With PBE, we obtain for Na2Au (I4/mcm) (remark: doubtful) a density of states within about 0.2 eV of the Fermi energy of 0.325 states/eV per atom.

With vdW-DF2, we obtain for a nanosheet of Se4SnTi (P2/m, No. 10) (4 layers) a density of states within about 0.2 eV of the Fermi energy of 0.340 states/eV per atom.

With PBE, we obtain for the (100) B2V3 surface (P4/mbm, No. 127) (11.5 Å film) a density of states within about 0.2 eV of the Fermi energy of 0.636 states/eV per atom.

With PBEsol, we obtain for the (010) α-titanium monoxide surface (C2/m, No. 12) (8.3 Å film) a density of states within about 0.2 eV of the Fermi energy of 0.403 states/eV per atom.

Calculations on the (001) Ge5SiTa3 surface (C2, No. 5) (20.3 Å film) with PBEsol yield a density of states within about 0.2 eV of the Fermi energy of 0.478 states/eV per atom.

Calculations on a (001) film of Ag2Al3 (about 10 Å thick (on the ordered crystal's own axes), with Sn for the outermost Al) with PBE yield a density of states within about 0.2 eV of the Fermi energy of 0.337 states/eV per atom.

With PBEsol, we obtain for the (001) surface of PdAl (P213) (7.4 Å film) a density of states within about 0.2 eV of the Fermi energy of 0.317 states/eV per atom.

Calculations on the (010) facet of titanium monosilicide (TiSi) (Cmmm, No. 65) (4.1 Å film) with revPBE yield a density of states within about 0.2 eV of the Fermi energy of 0.521 states/eV per atom.

With WC, we obtain for δ-titanium nitride a density of states within about 0.2 eV of the Fermi energy of 0.406 states/eV per atom and an average band velocity magnitude at EF of 7.261 10⁵ m/s.

With r2SCAN, we obtain for the (110) Al5Cu3Ru2 surface (C2/m, No. 12) (4.0 Å film) a density of states within about 0.2 eV of the Fermi energy of 0.524 states/eV per atom.

Calculations on the (10-10) surface of TiMoN2 (P-3m1) (9.8 Å film) with PBE yield a density of states within about 0.2 eV of the Fermi energy of 0.441 states/eV per atom.

With optB88-vdW, we obtain for a sheet of Ni2SeTe (R3m) (1 layer) a density of states within about 0.2 eV of the Fermi energy of 0.957 states/eV per atom.

With PBEsol, we obtain for the (10-10) FeNi surface (R-3m, No. 166) (5.7 Å film) a density of states within about 0.2 eV of the Fermi energy of 1.138 states/eV per atom, a spin polarization near EF of -71.16 % and a largest local magnetic moment (spin contribution) of 2.851 μB.

Calculations on the (001) surface of Ta (Im-3m) (14.8 Å film) with rVV10 yield a density of states within about 0.2 eV of the Fermi energy of 0.957 states/eV per atom.

Calculations on the (110) C5W6 surface (C2/m, No. 12) (8.7 Å film) with PBEsol yield a density of states within about 0.2 eV of the Fermi energy of 0.375 states/eV per atom.

With PBEsol, we obtain for the (001) surface of C54 TiSi2 (Fddd) (4.3 Å film) a density of states within about 0.2 eV of the Fermi energy of 0.773 states/eV per atom.

With PBE, we obtain for BaHg (Pm-3m, No. 221) a density of states within about 0.2 eV of the Fermi energy of 0.672 states/eV per atom and an average band velocity magnitude at EF of 6.948 10⁵ m/s.

With rev-vdW-DF2, we obtain for the (001) facet of vanadium dioxide(R) (4.3 Å film) a density of states within about 0.2 eV of the Fermi energy of 0.380 states/eV per atom, a spin polarization near EF of 99.02 % and a largest local magnetic moment (spin contribution) of 0.810 μB.

Calculations on the (110) ZrSi2-type hafnium disilicide surface (14.3 Å film) with PW91 yield a density of states within about 0.2 eV of the Fermi energy of 0.329 states/eV per atom.

Calculations on iron (Fe) (Fm-3m, No. 225) with PBEsol (remark: doubtful) yield a density of states within about 0.2 eV of the Fermi energy of 1.628 states/eV per atom and an average band velocity magnitude at EF of 3.740 10⁵ m/s.

Calculations on the (100) CuNi surface (C2/m, No. 12) (8.1 Å film) with revPBE yield a density of states within about 0.2 eV of the Fermi energy of 1.150 states/eV per atom, a spin polarization near EF of -60.09 % and a largest local magnetic moment (spin contribution) of 0.356 μB.

With PBEsol, we obtain for a (111)-cut slab of Ag3Zn (about 9 Å thick, with Pt for the outermost Ag) (remark: doubtful) a density of states within about 0.2 eV of the Fermi energy of 0.356 states/eV per atom.

With LDA, we obtain for Ag2CuSn (Pmn21, No. 31) a density of states within about 0.2 eV of the Fermi energy of 0.254 states/eV per atom.

With PBEsol, we obtain for the (010) surface of Pt3S2Se4 (C2/m) (5.6 Å film) (remark: doubtful) a density of states within about 0.2 eV of the Fermi energy of 0.393 states/eV per atom.